In experiments on IrBr3 (C2/m), the formation enthalpy is -177.8 kJ/mol (298.15 K). LDA gives IrBr3 (C2/m) (remark: doubtful: it includes the strain energy of another functional's geometry) a formation energy per atom of -0.61 eV atom⁻¹.
PBEsol predicts that orthorhombic VW2NbO8 (Pmmm) (remark: doubtful) has a formation energy per atom of -2.25 eV atom⁻¹.
PBE gives tetragonal BaCa2NSb (P4/mmm) a formation energy per atom of -0.92 eV atom⁻¹.
PBEsol gives triclinic Ga3PN2 (P-1) a formation energy per atom of -0.13 eV atom⁻¹.
PBE+SOC predicts that monoclinic ordered Sb2Se0.5S0.5Te2 (Pm) (remark: doubtful: it includes the strain energy of another functional's geometry) has a formation energy per atom of -0.14 eV atom⁻¹.
optB86b-vdW predicts that trigonal Sc3GaB5Al3N12 (P31m) (remark: doubtful: it includes the strain energy of another functional's geometry) has a formation energy per atom of -0.99 eV atom⁻¹.
PET-OMat-S (machine-learned potential) gives orthorhombic In2GaPAs2 (Imm2) a formation energy per atom of -0.26 eV atom⁻¹.
LDA gives NaTiWO4 (P3m1) (remark: doubtful: it includes the strain energy of another functional's geometry) a formation energy per atom of -2.49 eV atom⁻¹.
MACE-MPA-0 (machine-learned potential) predicts that Na2Ta4O11 (R-3c) has a formation energy per atom of -2.91 eV atom⁻¹.
PBEsol gives monoclinic ordered In0.5Ga0.5As0.75Sb0.25 (Pm) a formation energy per atom of -0.16 eV atom⁻¹.
PBEsol predicts that orthorhombic NiGe (Pnma) has a formation energy per atom of -0.37 eV atom⁻¹.
SCAN predicts that rhombohedral IrRu3Se8 (R-3) (remark: doubtful: it includes the strain energy of another functional's geometry) has a formation energy per atom of -0.44 eV atom⁻¹.
r2SCAN+D3(BJ)-ATM predicts that monoclinic LaBr2Cl (Pm) has a formation energy per atom of -2.63 eV atom⁻¹.
RPBE predicts that an atomically thin sheet of monoclinic ordered Hf0.5Ti0.5SSe (Pm) (layer number N = 1) (remark: doubtful: it includes the strain energy of another functional's geometry) has a formation energy per atom of -1.34 eV atom⁻¹.
PBE+D3(BJ) predicts that rhombohedral ScSbSeTe2 (R3m) has a formation energy per atom of -0.77 eV atom⁻¹.
PBE predicts that orthorhombic TlBiCl4 (Cmmm) (remark: doubtful: it includes the strain energy of another functional's geometry) has a formation energy per atom of -1.01 eV atom⁻¹.
rSCAN gives monoclinic SrTaNb2C6 (Cm) (remark: doubtful: it includes the strain energy of another functional's geometry) a formation energy per atom of 0.03 eV atom⁻¹.
RPBE predicts that WMoGeSi3 (Amm2) (remark: doubtful: it includes the strain energy of another functional's geometry) has a formation energy per atom of -0.22 eV atom⁻¹.
In the lab, VN (face centred cubic, Fm-3m) shows a formation enthalpy of -218 kJ/mol. PBE predicts that hexagonal VN (P63mc) (remark: doubtful: it includes the strain energy of another functional's geometry) has a formation energy per atom of -0.83 eV atom⁻¹.
PET-OMat-S (machine-learned potential) gives monoclinic Os2CrFeSb6As2 (Cm) a formation energy per atom of 0.00 eV atom⁻¹.
Experiment gives MgSiO3 (I) a formation enthalpy of -1548.9 kJ/mol (298.15 K, HF solution calorimetry). r²SCAN gives monoclinic MgSiO3 (C2/m) (remark: doubtful: it includes the strain energy of another functional's geometry) a formation energy per atom of -3.07 eV atom⁻¹.
PBE predicts that orthorhombic NaH2OCl (Cmcm) has a formation energy per atom of -1.35 eV atom⁻¹.
PBE gives cubic AgSe (F-43m) a formation energy per atom of 0.08 eV atom⁻¹.
Measurements on Cu3Sn (phase not stated) find a formation enthalpy of -8 kcal/mol (298 K). PBE+D3 gives hexagonal Cu3Sn (P63/mmc) (remark: doubtful: it includes the strain energy of another functional's geometry) a formation energy per atom of 0.04 eV atom⁻¹.
PBEsol predicts that Cd2PI (P3m1) has a formation energy per atom of -0.26 eV atom⁻¹.
PBE gives rhombohedral ordered NaTa0.5Nb0.5O3 (R3) (remark: doubtful: it includes the strain energy of another functional's geometry) a formation energy per atom of -2.60 eV atom⁻¹.
rev-vdW-DF2 predicts that monoclinic WMo2S3Se3 (Cm) (remark: doubtful: it includes the strain energy of another functional's geometry) has a formation energy per atom of -0.81 eV atom⁻¹.
PBE+D3(BJ) predicts that cubic ordered Mg0.75Zn0.25O (Pm-3m) (remark: doubtful: it includes the strain energy of another functional's geometry) has a formation energy per atom of -2.44 eV atom⁻¹.
PBE predicts that an atomically thin sheet of α-GeSe (layer number N = 1) (remark: doubtful: it includes the strain energy of another functional's geometry) has a formation energy per atom of -0.21 eV atom⁻¹.
PET-OMAD-S (machine-learned potential) predicts that monoclinic Al5InN6 (C2/m) has a formation energy per atom of -1.03 eV atom⁻¹.
PBEsol predicts that wolframite-type ScTaO4 (remark: doubtful: it includes the strain energy of another functional's geometry) has a formation energy per atom of -3.27 eV atom⁻¹.
LDA predicts that monoclinic Na2Au2PbGe (Cm) (remark: doubtful: it includes the strain energy of another functional's geometry) has a formation energy per atom of -0.21 eV atom⁻¹.